Calculated properties

Formula  Space group  Method  High-frequency dielectric constant ε_∞ (r2SCAN)
CsAuSnS3  C2/m  r²SCAN  4.72